With r²SCAN+U, we obtain for Fe$_{2}$O(PO$_{4}$) (C2/c) a shear modulus μ of 69 GPa and an elastic modulus (E) of 183 GPa.

With r²SCAN+rVV10, we obtain for Hg5Te4Se (R3m) a shear modulus μ of 13 GPa and an elastic modulus (E) of 35 GPa.

Calculations on La$_{2}$RhZn$_{16}$ (R3m) with r²SCAN yield a shear modulus μ of 45 GPa and an elastic modulus (E) of 116 GPa.

With r²SCAN+rVV10, we obtain for K2Pd3Se4 (Fddd) a shear modulus μ of 10 GPa and an elastic modulus (E) of 28 GPa.

Calculations on Mg$_{3}$CdSe$_{4}$ (Pmn2$_{1}$) with r²SCAN+rVV10 yield a shear modulus μ of 16 GPa and an elastic modulus (E) of 43 GPa.

With r²SCAN, we obtain for TaGeSi (P3$_{2}$12) a shear modulus μ of 136 GPa and an elastic modulus (E) of 326 GPa.

With r²SCAN, we obtain for CaCoC (P42/mmc) a shear modulus μ of 52 GPa and an elastic modulus (E) of 131 GPa.

With r²SCAN+rVV10, we obtain for Zn$_{2}$Cr$_{5}$(PO$_{4}$)$_{6}$ (P$\bar{1}$) a shear modulus μ of 69 GPa and an elastic modulus (E) of 179 GPa.

Calculations on Li$_{2}$SnTeO$_{6}$ (Pnn2) with r²SCAN yield a shear modulus μ of 64 GPa and an elastic modulus (E) of 162 GPa.

Calculations on Zr$_{3}$Tc$_{2}$Zn (P4/mmm) with r²SCAN yield a shear modulus μ of 60 GPa and an elastic modulus (E) of 158 GPa.

Calculations on Gd$_{4}$Te$_{7}$ (P$\bar{4}$m2) with r²SCAN+rVV10 yield a shear modulus μ of 30 GPa and an elastic modulus (E) of 76 GPa.

Calculations on ScCu6Si2 (P4/mmm) with r²SCAN yield a shear modulus μ of 47 GPa and an elastic modulus (E) of 127 GPa.

With r²SCAN, we obtain for FeB-type YPt (Pnma) a shear modulus μ of 35 GPa and an elastic modulus (E) of 95 GPa.

Calculations on Zr$_{2}$Ni$_{2}$In (P4/mbm) with r²SCAN yield a shear modulus μ of 65 GPa and an elastic modulus (E) of 168 GPa.

Calculations on Ba6Mg23 (Fm-3m) with r²SCAN yield a shear modulus μ of 17 GPa and an elastic modulus (E) of 43 GPa.

Calculations on Cu$_{3}$NbTe$_{2}$Se$_{2}$ (Cmm2) with r²SCAN yield a shear modulus μ of 24 GPa and an elastic modulus (E) of 60 GPa.

With r²SCAN+rVV10, we obtain for Bi2CuSe3Cl (C2/m) a shear modulus μ of 10 GPa and an elastic modulus (E) of 29 GPa.

With r²SCAN+rVV10, we obtain for ScGe$_{3}$Te$_{6}$ (P2$_{1}$/m) a shear modulus μ of 15 GPa and an elastic modulus (E) of 37 GPa.

Calculations on CaTiAs$_{2}$ (R$\bar{3}$m) with r²SCAN yield a shear modulus μ of 48 GPa and an elastic modulus (E) of 119 GPa.

With r²SCAN, we obtain for Li$_{2}$Cd$_{2}$O$_{3}$ (R$\bar{3}$m) a shear modulus μ of 55 GPa and an elastic modulus (E) of 142 GPa.

Calculations on HgCdSn2Sb4 (I-4) with r²SCAN+rVV10 yield a shear modulus μ of 20 GPa and an elastic modulus (E) of 53 GPa.

With r²SCAN+rVV10, we obtain for SrBi$_{2}$O(BO$_{3}$)$_{2}$ (P6$_{3}$/m) a shear modulus μ of 40 GPa and an elastic modulus (E) of 103 GPa.

With r²SCAN, we obtain for Ti$_{2}$IrGa$_{3}$ (P6$_{3}$/mmc) a shear modulus μ of 90 GPa and an elastic modulus (E) of 227 GPa.

With r²SCAN+rVV10, we obtain for Ag$_{2}$HgGeTeS$_{3}$ (Cm) a shear modulus μ of 15 GPa and an elastic modulus (E) of 40 GPa.